Calculated properties

Calculations on a chemically disordered alloy of Hf<sub>0.619</sub>Cr<sub>0.381</sub>Se<sub>2</sub> (P-3m1) with r²SCAN+rVV10 yield a heat of formation of -1.18 eV atom⁻¹.
With r²SCAN, we obtain for hexagonal CrNb<sub>3</sub>S<sub>6</sub> (P6<sub>3</sub>22) a heat of formation of -1.32 eV atom⁻¹.
Calculations on the H<sub>i</sub> defect in orthorhombic HgCd<sub>2</sub>Te<sub>3</sub> (Cmc2<sub>1</sub>) with HSE yield an ε(+/0) − E<sub>v</sub> of 1.06 eV and an E<sub>c</sub> − ε(+/0) of 0.00 eV.
Calculations on cubic pyrochlore Ca<sub>2</sub>Ta<sub>2</sub>O<sub>7</sub>(110) (terminated by half a layer of O over half a layer of CaTa, half a layer of O and CaTaO<sub>3</sub>, from the bulk band edges) with r²SCAN yield a valence band maximum below the vacuum level of 5.52 eV.